First-principles data

Calculations on YAgMgCa (F-43m, cubic) with rMS-RPBEl yield a volume of 27.2 Å³ per atom.